Simulation summary

DFT (r2SCAN) run on monoclinic hafnium(IV) oxide, Au_Hf, spin state with total moment 1 μB for defect charge 0 and 0 μB for defect charge -1 (remark: one charge is never the lowest (negative U)) finished: mass-weighted displacement ΔQ between the charge states (0/-1) = 3.09 amu^½ Å, largest displacement of an atom between the charge states (0/-1) = 0.22 Å